r2SCAN gives Sn<sub>5</sub>Cu<sub>6</sub> (C2/c) a CIELAB lightness L* of 91, a color coordinate a* of -2, a color parameter b* of 4 and a chroma C* of 5.
r2SCAN gives Ga<sub>3</sub>Zn<sub>4</sub>PdCa<sub>2</sub> (P-4m2) a CIELAB lightness L* of 83, a color coordinate a* of -4, a color parameter b* of 7 and a chroma C* of 8.
r2SCAN gives Sn<sub>2</sub>Ag<sub>9</sub>Sr (R-3m) a CIELAB lightness L* of 89, a color coordinate a* of -2, a color parameter b* of 12 and a chroma C* of 12.
r2SCAN predicts that Zr (Ibam) has a CIELAB lightness L* of 82, a color coordinate a* of 0.00, a color parameter b* of 2 and a chroma C* of 2.
r2SCAN+rVV10 gives RhCa<sub>2</sub>Si (R3m) a CIELAB lightness L* of 79, a color coordinate a* of 13, a color parameter b* of 10 and a chroma C* of 16.
r2SCAN gives Ru<sub>2</sub>CoCr (P4/mmm) a CIELAB lightness L* of 85, a color coordinate a* of 0.00, a color parameter b* of 0.00 and a chroma C* of 0.00.
r2SCAN gives In<sub>4</sub>HfMg<sub>3</sub> (I4/mmm) a CIELAB lightness L* of 86, a color coordinate a* of 0.00, a color parameter b* of -2 and a chroma C* of 2.
r2SCAN predicts that ZnMn<sub>2</sub>C (P6<sub>3</sub>/mmc) has a CIELAB lightness L* of 75, a color coordinate a* of 2, a color parameter b* of 2 and a chroma C* of 3.